DFT results

Formula & Symmetry & Theory & Width of the hyperbolic region [eV] & Mean ε2 over 800–2500 nm (interband only, no Drude term) \\
\hline
Bi₂HfIn & R3̄m & r²SCAN+rVV10 & 0.70 & 27 \\
Ag₄La & I4/mmm & r²SCAN & 0.00 & 31 \\
Y3Cu2Zn9 & Immm & r²SCAN & 0.00 & 48 \\
CuMg₂Zn & Cmcm & r²SCAN & 0.00 & 58 \\
TbTe3 & Cmcm & r²SCAN+rVV10 & 1.95 & 17 \\
GaLaPtY & Amm2 & r²SCAN & 0.00 & 38 \\
Ti6Ge2Sb & P-62m & r²SCAN & 0.00 & 40 \\
GaSrZn₂ & Amm2 & r²SCAN & 0.00 & 32 \\
Y3Pd2Cu & P21/m & r²SCAN & 0.00 & 38 \\
AuGa₅Sc & P4/mmm & r²SCAN & 0.00 & 46 \\
Al₂Au₂In & P6₃/mmc & r²SCAN & 0.00 & 42 \\
InP₂Pd₇Sb₂ & I4/mmm & r²SCAN & 0.00 & 45 \\
La2RuAu & P2/m & r²SCAN & 0.00 & 27 \\
Al₂AuRh & P4/mmm & r²SCAN & 0.00 & 29 \\
MgPdYb & Pnma & r²SCAN & 0.00 & 49 \\
Ca₂InRh₃ & R3̄m & r²SCAN & 0.00 & 44 \\